scalar-relativistic CCSD(T) predicts that an isolated pair of neutral O and Hf atoms (lowest electronic state found, relative to the separate atoms) (remark: not checked against measurements; lacks spin-orbit coupling, which matters here) has a V(r = 1.4 Å) of -3.882 eV and a V(r = 1.5 Å) of -6.718 eV. scalar-relativistic MP2 predicts that an isolated system of one neutral boron atom and one neutral chlorine atom (lowest electronic state found, relative to the separated-atom limit) (remark: not checked against measurements) has a V(r = 1.3 Å) of -1.276 eV and a V(r = 1.4 Å) of -3.540 eV. scalar-relativistic PBE0 predicts that an isolated system of one neutral nitrogen atom and one neutral phosphorus atom (lowest electronic state found, relative to the separated-atom limit) (remark: not checked against measurements) has a V(r = 0.35 Å) of 751.6 eV, a V(r = 0.4 Å) of 531.5 eV, a V(r = 0.45 Å) of 386.2 eV, a V(r = 0.5 Å) of 288.3 eV, a V(r = 0.6 Å) of 172.7 eV and a V(r = 0.7 Å) of 110.5 eV. scalar-relativistic PBE0 gives an isolated system of one neutral carbon atom and one neutral tantalum atom (lowest electronic state found, relative to the separated-atom limit) (remark: not checked against measurements; lacks spin-orbit coupling, which matters here) a V(r = 0.8 Å) of 120.4 eV, a V(r = 0.9 Å) of 69.18 eV, a V(r = 1 Å) of 39.06 eV, a V(r = 1.1 Å) of 20.68 eV, a V(r = 1.2 Å) of 9.428 eV and a V(r = 1.3 Å) of 2.572 eV. scalar-relativistic CCSD(T) predicts that an isolated system of two neutral barium atoms (lowest electronic state found, relative to the separated-atom limit) (remark: not checked against measurements; less sure, as one determinant describes the pair poorly) has a V(r = 1.2 Å) of 183.9 eV, a V(r = 3 Å) of 1.182 eV and a V(r = 3.25 Å) of 0.919 eV. scalar-relativistic ωB97M-V predicts that an isolated pair of neutral Cr and Sn atoms (lowest electronic state found, relative to the separate atoms) (remark: not checked against measurements) has a V(r = 1.3 Å) of 47.00 eV, a V(r = 1.4 Å) of 30.68 eV, a V(r = 1.5 Å) of 20.02 eV, a V(r = 1.6 Å) of 12.91 eV, a V(r = 1.8 Å) of 5.012 eV and a V(r = 2 Å) of 1.455 eV. scalar-relativistic MP2 gives an isolated system of one neutral tin atom and one neutral lead atom (lowest electronic state found, relative to the separated-atom limit) (remark: not checked against measurements; lacks spin-orbit coupling, which matters here) a V(r = 1.2 Å) of 144.9 eV, a V(r = 1.3 Å) of 92.82 eV, a V(r = 1.4 Å) of 59.62 eV, a V(r = 1.5 Å) of 38.23 eV, a V(r = 1.6 Å) of 24.31 eV and a V(r = 1.8 Å) of 9.085 eV. scalar-relativistic ωB97M-V gives an isolated pair of neutral Cl and Ag atoms (lowest electronic state found, relative to the separate atoms) (remark: not checked against measurements) a V(r = 1.2 Å) of 44.71 eV, a V(r = 1.3 Å) of 28.35 eV, a V(r = 1.4 Å) of 17.45 eV, a V(r = 1.5 Å) of 10.09 eV, a V(r = 1.6 Å) of 5.136 eV and a V(r = 1.8 Å) of -0.356 eV. scalar-relativistic ωB97M-V gives an isolated system of one neutral chlorine atom and one neutral gallium atom (lowest electronic state found, relative to the separated-atom limit) (remark: not checked against measurements) a V(r = 1.8 Å) of -3.035 eV and a V(r = 2 Å) of -4.510 eV. scalar-relativistic r2SCAN predicts that an isolated system of one neutral lithium atom and one neutral yttrium atom (lowest electronic state found, relative to the separated-atom limit) (remark: not checked against measurements) has a V(r = 1.4 Å) of 6.735 eV, a V(r = 1.5 Å) of 4.636 eV, a V(r = 1.6 Å) of 3.225 eV, a V(r = 1.8 Å) of 1.529 eV, a V(r = 2 Å) of 0.564 eV and a V(r = 2.2 Å) of -0.019 eV. scalar-relativistic Hartree-Fock predicts that an isolated pair of neutral Ga and Ta atoms (lowest electronic state found, relative to the separate atoms) (remark: not checked against measurements; lacks spin-orbit coupling, which matters here) has a V(r = 1 Å) of 171.4 eV, a V(r = 1.1 Å) of 109.8 eV, a V(r = 1.2 Å) of 71.55 eV, a V(r = 1.3 Å) of 47.32 eV, a V(r = 1.4 Å) of 31.61 eV and a V(r = 1.5 Å) of 21.39 eV. scalar-relativistic Hartree-Fock gives an isolated system of one neutral zirconium atom and one neutral molybdenum atom (lowest electronic state found, relative to the separated-atom limit) (remark: not checked against measurements) a V(r = 0.3 Å) of 10180.0 eV, a V(r = 0.35 Å) of 6878.1 eV, a V(r = 0.4 Å) of 4907.1 eV, a V(r = 0.45 Å) of 3455.2 eV, a V(r = 0.5 Å) of 2474.6 eV and a V(r = 0.6 Å) of 1381.0 eV.